Computed values

Within r²SCAN+rVV10, a neutral In monovacancy (V_In) (site 5 of 5) in monoclinic NiAg8In5 (Pm, #6) (simulation box of 28 atoms) is found to have a density of states within about 0.4 eV of the Fermi level of 0.342 states/eV per atom.